trigonal ordered In0.5Ga0.5Se (P3m1) was studied in PET-MAD-S 1.6 (machine-learned potential) (remark: doubtful: it includes the strain energy of another functional's geometry), where its formation energy equals -0.66 eV/atom.
rhombohedral SrSc2ZrO6 (R32) was studied in r2SCAN (remark: doubtful: it includes the strain energy of another functional's geometry), where its formation energy equals -3.52 eV/atom.